Calculated properties

r²SCAN with HSE06 band edges predicts that magnesium-site lithium (Li_Mg) in tetragonal silver magnesium gallium sulfide (AgMg2GaS4) (No. 121) (remark: further charges may be stable) has a unpaired electrons (charge 0) of 1 and a unpaired electrons (charge -1) of 0.00.

r²SCAN predicts that the (102) facet of tetragonal V-Mn-Ru compound V2MnRu (No. 123) (terminated by V2MnRu over V2MnRu) has an outer atoms move out from slab middle (V) of 0.02 Å, an outer atoms move out from slab middle (Mn) of 0.02 Å and an outer atoms move out from slab middle (Ru) of -0.15 Å.

r²SCAN+rVV10 with HSE06 band edges predicts that the rubidium self-interstitial (Rb_i) in Na3As-type Rb3Sb has a transition level above valence band (+1/0) of 0.63 eV and a transition level below conduction band (+1/0) of 0.02 eV.

r²SCAN gives an isolated S impurity in A15 Nb3Ge (remark: it replaces Ge) a heat of solution at saturation of 1.16 eV and a change of volume of -3.9 Å³ per solute atom.

r²SCAN+rVV10 predicts that the (010) facet of orthorhombic rubidium selenide (Rb2Se3) (No. 36) (terminated by Rb over Rb and 2 Se) has a filled surface states above valence top of 0.24 eV and a tensile surface stress averaged over directions of 0.1 N/m.

HSE06 gives the (110) facet of orthorhombic magnesium zinc zirconium oxide (MgZnZrO4) (No. 74) (terminated by a half layer of Zn over MgZrO4, from the bulk band edges) an ionization potential of 6.67 eV.

r²SCAN+rVV10 with HSE06 band edges predicts that boron-site silicon (Si_B) in h-BN (Δμ at the growth limit of lowest defect ΔHf) (remark: The perfect crystal gains by a distortion that a defect or a carrier set off in another calculation, so it is probably unstable at 0 K, and these numbers are for the undistorted form) has a formation energy with Fermi level in mid gap of 2.79 eV.

r²SCAN with HSE06 band edges predicts that oxygen-site fluorine (F_O) in triclinic Ca2TiSnSi2O10 (No. 2) (Wyckoff 2i, at 0.27 0.39 0.6 in direct coordinates) (remark: further charges may be stable) has a unpaired electrons (charge +1) of 0.00 and a unpaired electrons (charge 0) of 1.

r²SCAN with HSE06 band edges gives O on P's site in BeSiAsP (Cc) a unpaired electrons (charge +1) of 0.00, a unpaired electrons (charge 0) of 1 and a unpaired electrons (charge -1) of 0.00.

r²SCAN+rVV10 gives the (001) surface of BaBi2 (P21/m) (ending in Bi over Ba) an outer atoms move out from slab middle (Bi) of -0.18 Å.

HSE06 gives a magnesium–magnesium defect pair (Mg_Ti–Mg_Ti) in anatase TiO2 (No. 141) a net spin moment (charge -4) of 0 μB.

r²SCAN+rVV10 gives triclinic Te3SeO8 (No. 2) a calculated band gap of 3.21 eV.

r²SCAN with HSE06 band edges predicts that F on Se's site in YBO2Se (Cmc21) (in the growth that favours it most) (remark: further charges may be stable) has a formation energy with Fermi level at valence band top (charge +1) of 0.03 eV.

PBE0 predicts that a tantalum–aluminum defect pair (Ta_Hf–Al_Zr) in monoclinic hafnium zirconium oxide (HfZrO4) (No. 7) (alloy in an ordered configuration) has a transition level above valence band (+1/0) of 1.27 eV, a transition level above valence band (0/-1) of 5.30 eV and a transition level above valence band (-1/-2) of 5.57 eV.

r²SCAN+rVV10 with HSE06 band edges gives bismuth-site lead (Pb_Bi) in rhombohedral Bi6TeO12 (No. 148) (Δμ at the growth limit of lowest defect ΔHf) (remark: further charges may be stable) a formation energy with Fermi level in mid gap of 0.23 eV.

DD-RSH-CAM predicts that the gallium self-interstitial (Ga_i) in zincblende GaP (remark: further charges may be stable) has a zero phonon line (electron capture at charge +2) of 1.48 eV, a relaxation energy (electron capture at charge +2) of 0.11 eV, a mean phonon energy (electron capture at charge +2) of 34 meV, a lower bound on the Huang Rhys factor (electron capture at charge +2) of 3.2, a classical barrier to nonradiative capture (electron capture at charge +2) of 4.45 eV and an emission peak if radiative (electron capture at charge +2) of 1.37 eV.